- MgHgZnS₃ in Cm: r²SCAN volume 22.6 Å^3/atom
- Mg2Zn3S4Te in R3m, -1.5% biaxial strain in the (0001) plane: SevenNet-0 (machine-learned potential) (remark: without LO-TO splitting) highest Γ-point phonon frequency 378 cm^-1
- MoRu in Pmmn: TM volume 14.6 Å^3/atom
- HfOTe in P4/nmm: r²SCAN lowest zone-center optical phonon frequency (negative if imaginary) 70.12 cm^-1, direction-averaged lattice contribution to the thermal conductivity at room temperature 8.258 W/(m K), in-plane (⊥ c) lattice thermal conductivity at room temperature 11.77 W/(m K), c-axis κ_lat at room temperature 1.230 W/(m K), average κL at room temperature (isotopically pure) 8.367 W/(m K)
- Zn₃HgS₄ in Amm2: Stillinger-Weber (force field) volume 23.3 Å^3/atom
- ZrOSe in P4/nmm, using the ZrOS cell parameters: OFR2 computed band gap 0.41 eV
- MoRh₂Zn in Pmmm: r2SCAN-L computed band gap 0.00 eV
- AgGaCl₃Br in P1: GGA-PBEsol lowest zone-center optical phonon frequency (negative if imaginary) 25.90 cm^-1, average high-frequency dielectric constant 3.138, zero-frequency electronic refractive index (directional average) 1.772